formula, case, method, remark, result
gaseous TeOF2, name: difluorooxotellurium, binary-encounter-Bethe (BEB) theory on G0W0 levels//ωB97X-D3(BJ), not checked against measurements, "electron-impact ionization rate coefficient (Maxwellian electrons, kT = 2 eV) 7e-17 m³/s; electron-impact ionization rate coefficient (Maxwellian electrons, kT = 3 eV) 7.8e-16 m³/s; electron-impact ionization rate coefficient (Maxwellian electrons, kT = 5 eV) 6.5e-15 m³/s; electron-impact ionization rate coefficient (Maxwellian electrons, kT = 10 eV) 4.1e-14 m³/s"
gaseous Ru(EtCp)(dmpd), "name: (2,4-dimethylpentadienyl)(ethylcyclopentadienyl)ruthenium (DER)", binary-encounter-Bethe (BEB) theory on Hartree-Fock orbitals with an ωB97M-V threshold, not checked against measurements, "electron-impact ionization rate coefficient (Maxwellian electrons, kT = 2 eV) 2.3e-15 m³/s; electron-impact ionization rate coefficient (Maxwellian electrons, kT = 3 eV) 1.3e-14 m³/s; electron-impact ionization rate coefficient (Maxwellian electrons, kT = 5 eV) 6.5e-14 m³/s"